{"formula": "Na2LiAlF6", "sg": "P21/c", "case": "(10-2) surface", "xc": "r2SCAN+rVV10", "ionization potential (IP) [eV]": 7.5}
{"formula": "CaPbTe₂ (calcium lead telluride)", "sg": "P4/mmm", "case": "(110) facet", "xc": "DFT-r2SCAN", "ionization potential (IP) [eV]": 4.7}